Formula & Space group & Theory & Remark & Formation energy referenced to the C2/m phases of Ga₂Te₅ and Ga₂S₅ [meV/atom] \\
\hline
Ga₂Te₂S₃ & C2/m & HSE06+D3(BJ) & doubtful: it includes the strain energy of another functional's geometry & -4.669 \\